F5SiTe2 (C2/m, no. 12) was studied in rVV10, where its electronic DOS in a window of about ±0.2 eV centered on the Fermi energy equals 0.239 states/eV per atom, its G_Hill equals 14.31 GPa, its Hill Young's modulus EH equals 37.64 GPa and its Poisson's ratio (Voigt–Reuss–Hill average) equals 0.315. C3GePb3Sn (Pmm2, no. 25) was studied in HSE06, where its electronic DOS in a window of about ±0.2 eV centered on the Fermi energy equals 0.124 states/eV per atom. Within r2SCAN+SOC, CdIn2LaZn (I-4m2, no. 119) is found to have an electronic DOS in a window of about ±0.2 eV centered on the Fermi energy of 0.266 states/eV per atom. GeHf (P63/mmc, no. 194) was studied in rSCAN, where its electronic DOS in a window of about ±0.2 eV centered on the Fermi energy equals 0.127 states/eV per atom. Within MN15-L, Cu4InSn (F-43m, no. 216) is found to have an electronic DOS in a window of about ±0.2 eV centered on the Fermi energy of 0.230 states/eV per atom. Within AM05, Ti2TaW5 (C2/m) is found to have an electronic DOS in a window of about ±0.2 eV centered on the Fermi energy of 0.964 states/eV per atom. Pd3V2 (I4/mmm, no. 139) was studied in HSE06, where its electronic DOS in a window of about ±0.2 eV centered on the Fermi energy equals 0.616 states/eV per atom. Within OFR2, CuGa2Pd4Sc (P4/mmm, no. 123) is found to have an electronic DOS in a window of about ±0.2 eV centered on the Fermi energy of 0.475 states/eV per atom.